Al2Ga4PN5 [P1, triclinic] was studied in DFT-PBEsol, where its mean Al–neighbor distance (3 nearest neighbors) equals 1.911 Å. Within DFT-PBEsol, Al2InGaN3As [Amm2] is found to have a mean Al–neighbor distance (3 nearest neighbors) of 1.929 Å.